Computed values

Formula; Space group; System; Functional; Remark; Result; measured
Ga₂BP₃; Imm2; -3% biaxial strain parallel to (001); RPBE; -; electron effective mass 0.30 electron masses; -
rock-salt gadolinium monophosphide; -; -; PBEsol; -; "density of states within about 0.2 eV of the Fermi level 0.108 states/eV per atom; spin polarisation near the Fermi level 36.65 %; largest spin moment on one atom 6.799 μB"; -
TaPb₂ScO₆; Amm2; +0.5% [001] uniaxial strain; PBEsol; -; lowest optical phonon at the zone centre (negative if imaginary) 45.39 cm⁻¹; -
B₂NP; P6̄m2; pressurized to 4.5 GPa; rev-vdW-DF2; -; hole mass (harmonic mean over directions) 0.099 m_e; -
delafossite copper scandium oxide; R3̄m; -; SevenNet-l3i5 (machine-learned potential); -; formation energy -2.38 eV per atom; -
NiMnH₄; Cmmm; -; vdW-DF-C09; doubtful: it includes the strain energy of another functional's geometry; formation energy 0.02 eV per atom; -
titania; R32; -; HSE06; -; calculated band gap 5.12 eV; TiO2 (anatase, I41/amd): band gap = 3.2 eV (bulk)
ordered NaCl₀.₅I₀.₅; Amm2; -; rev-vdW-DF2; -; electron effective mass 0.35 electron masses; -
RuOsAs₄; P2/m; -; GW (G₀W₀@PBE); -; calculated band gap 0.89 eV; -
SnMo₃S₅Se₃; P3m1; -3% [112̄0] uniaxial strain; PET-OMAD-S+D3(BJ) (machine-learned potential); -; "energy relative to the unstrained cell 9.311 meV/atom; uniaxial stress, positive in tension -5.625 GPa"; -
ordered Ga₀.₅Al₀.₅N; P3m1; -; PBEsol; -; "lattice constant a 3.146 Å; lattice constant c 5.096 Å; density 4.741 g/cm³; mean distance to the nearest neighbour 1.909 Å; shortest distance from Al to its first shell of neighbours 1.898 Å; longest distance from Al to its first shell of neighbours 1.906 Å"; -
ordered Si₀.₅Ge₀.₅O₂; I4̄m2; -; PBEsol; -; volume 9.7 Å³ per atom; -